At the r²SCAN level, Ni14PdCu in Amm2 shows a nearest-neighbour Ni–Ni distance of 2.44 angstrom, a first-neighbor distance r(Ni–Cu) of 2.48 angstrom and a first-neighbor distance r(Ni–Pd) of 2.49 angstrom.
According to r2SCAN+U, Li6CoFe(CO3)2(PO4)2 in Pm has a first-neighbor distance r(C–O) of 1.28 angstrom, a first-neighbor distance r(P–O) of 1.52 angstrom, a first-neighbor distance r(Li–O) of 1.86 angstrom, a first-neighbor distance r(Co–O) of 2.01 angstrom and a first-neighbor distance r(Fe–O) of 2.01 angstrom.